crystal  space group  theory  result
Mn2PdTe4  C2/m, #12  r2SCAN meta-GGA  ⟨q_Bader⟩(Mn) 0.91 e; ⟨q_Bader⟩(Pd) -0.10 e; ⟨q_Bader⟩(Te) -0.43 e
AuSc6S4  Cmcm, #63  r2SCAN meta-GGA  interband imaginary permittivity ε″ at 3 eV 5.3; interband imaginary permittivity ε″ at 5 eV 5.3
Cs2NaGaCl6  P-3m1, #164  r²SCAN+rVV10  zz component of the Cs electric-field-gradient tensor in its principal axis system 4.66 ×10²¹ V/m²; EFG asymmetry parameter η at the Cs site 0.00; magnitude of CQ(Cs) 0.387 MHz; highest-frequency Cs NQR line 0.083 MHz; zz component of the Na electric-field-gradient tensor in its principal axis system -0.33 ×10²¹ V/m²; EFG asymmetry parameter η at the Na site 0.00
Na3MoO3F3  R3, #146  r²SCAN shifted to the HSE06 gap  long-wavelength refractive index 1.69; electronic contribution to the dielectric constant 2.84; n(589 nm) 1.72; static electronic birefringence 0.182; Δn at 589 nm 0.203; Abbe number 31
Zr3SiO  Cmcm  r2SCAN meta-GGA  unscreened intraband plasma energy 3.03 eV; lowest principal unscreened plasma frequency 1.94 eV; lowest bulk plasmon energy 16.96 eV; solar-weighted absorptance of an optically thick sample 45 %; fraction of daylight transmitted by a 10-nm-thick film 25 %; width of the hyperbolic region 0.00 eV
C4H8CuF2N2O2  P21/c  r²SCAN+rVV10  2p orbital population per N atom (occupied states) 3.2; occupied N 2p band center relative to the valence band maximum -4.67 eV; 1s orbital population per H atom (occupied states) 0.5; occupied H 1s band center relative to the valence band maximum -7.31 eV; 3d orbital population per Cu atom (occupied states) 9.2; occupied Cu 3d band center relative to the valence band maximum -2.47 eV
Au7GaSn2Sb2  I4/mmm, #139  r2SCAN meta-GGA  ρ × λ (worst axis) 33.2 ×10⁻¹⁶ Ω m²
C10H14Cl2MnN2O2  P-1, #2  r²SCAN+rVV10  C24 0.5 GPa; C25 -2.7 GPa; C26 -4.1 GPa; C34 1.7 GPa; C35 0.1 GPa; C36 0.5 GPa
RhPt2  I4/mmm, #139  r2SCAN meta-GGA  enthalpy of formation -0.03 eV atom⁻¹
SrHgCl6  P-1  r²SCAN+rVV10  closest Cl–Cl contact distance 2.16 angstrom; shortest Hg–Cl distance 2.36 angstrom; shortest Sr–Cl distance 2.82 angstrom
C10H14CdN8O2  P-1, #2  r²SCAN+rVV10  2p orbital population per N atom (occupied states) 3.6; occupied N 2p band center relative to the valence band maximum -3.44 eV; 1s orbital population per H atom (occupied states) 0.7; occupied H 1s band center relative to the valence band maximum -4.85 eV
Ba3WO6  P-1, #2  r2SCAN meta-GGA  effective hole mass along a direction tilted 7° from the normal to the b–c plane 2.1 m0; hole eff. mass (12° from ab-plane normal) 9.5 m0; effective hole mass along a direction 13 degrees from the crystallographic b axis 12 m0
CsGdCu2P2  P-3m1  r2SCAN meta-GGA  Js 0.62 T; P(EF) 28 %
C20H12CuN2O4  P21/c  r²SCAN+rVV10  2p orbital population per C atom (occupied states) 2.7; occupied C 2p band center relative to the valence band maximum -5.47 eV; 2p orbital population per O atom (occupied states) 4.7; occupied O 2p band center relative to the valence band maximum -3.60 eV
Cs2KSn2Cl7  I4/mmm  r²SCAN+rVV10 shifted to the HSE06 gap  long-wavelength refractive index 2.01; electronic contribution to the dielectric constant 4.06; n(589 nm) 2.23; static electronic birefringence 0.138; Δn at 589 nm 0.275; lowest photon energy with direct absorption coefficient α_dir ≥ 1 μm⁻¹ 1.89 eV
V3Al  P21/m, #11  r2SCAN meta-GGA  net magnetization 0.00 μ_B/atom
Hf2Rh3In  P4/mmm, #123  r2SCAN meta-GGA  Drude plasma frequency 4.63 eV; r.m.s. Fermi speed 5.07 ×10⁵ m/s; bulk resistivity × electron mean free path 12.3 ×10⁻¹⁶ Ω m²; minimum unscreened plasma frequency 1.77 eV; highest plasma frequency ωp in any direction 5.53 eV; ρ × λ (best axis) 8.73 ×10⁻¹⁶ Ω m²
Sc5HfIr6  Immm, #71  r2SCAN meta-GGA  interband imaginary permittivity ε″ at 3 eV 7.6; interband imaginary permittivity ε″ at 5 eV 19
CaIrSn3  I4mm  r2SCAN meta-GGA  DOS(EF) (with SOC) 0.36 per eV per atom
La2Rh2Au3  C2/m  r2SCAN meta-GGA  unscreened intraband plasma energy 3.12 eV; lowest principal unscreened plasma frequency 2.66 eV; lowest bulk plasmon energy 11.05 eV; solar-weighted absorptance of an optically thick sample 46 %; fraction of daylight transmitted by a 10-nm-thick film 22 %; width of the hyperbolic region 0.00 eV
RbMgBO3  P213, #198  r2SCAN meta-GGA  ⟨q_Bader⟩(Rb) 0.87 e; ⟨q_Bader⟩(Mg) 1.76 e; ⟨q_Bader⟩(B) 2.38 e; ⟨q_Bader⟩(O) -1.67 e
Cs2Ce2O5  C2/m, #12  r2SCAN meta-GGA  mean Bader basin volume V_Bader of Cs 38.0 Å3; mean Bader basin volume V_Bader of Ce 18.7 Å3; mean Bader basin volume V_Bader of O 19.5 Å3
KLuGeS3  P21/m  r²SCAN+rVV10  ⟨q_Bader⟩(K) 0.83 e; ⟨q_Bader⟩(Lu) 1.97 e; ⟨q_Bader⟩(Ge) 0.74 e; ⟨q_Bader⟩(S) -1.18 e
CdS2O6F2  P-3, #147  r²SCAN+rVV10  basal-plane hole effective mass 2.6 m0
Ta4Nb3Re  P4/mmm, #123  r2SCAN meta-GGA  optical reflectivity R at 450 nm 51 %; optical reflectivity R at 550 nm 51 %; optical reflectivity R at 633 nm 53 %; optical reflectivity R at 650 nm 54 %
RaFe2(PO4)2  P-1, #2  r²SCAN+U  convex hull distance ΔE_hull 0.0 meV per atom; density ρ 5.23 g/cm3; ΔHf (incl. SOC) -2.518 eV atom⁻¹
Ru2OF5  P3121, #152  r2SCAN meta-GGA  ⟨q_Bader⟩(Ru) 1.93 e; ⟨q_Bader⟩(O) -0.72 e; ⟨q_Bader⟩(F) -0.63 e
ScTiCu4Al2  I41/amd, #141  r2SCAN meta-GGA  calculated bandgap 0.00 eV
ScZn4Ga2  Cmmm, #65  r2SCAN meta-GGA  lightness (L*) 83; CIELAB a* (+ red, − green) -1; CIELAB b* 0.00; CIELAB chroma C* 1
La(SH)S  P21/m  r2SCAN meta-GGA  energy separation ΔE to the next valence band 0.14 eV
V2Te3  C2/m  r²SCAN+rVV10  shortest V–Te distance 2.73 angstrom
KCoS2  P-3m1, #164  r2SCAN meta-GGA  electron effective mass in the ab plane 0.61 m0; electron effective mass along [001] 1.6 m0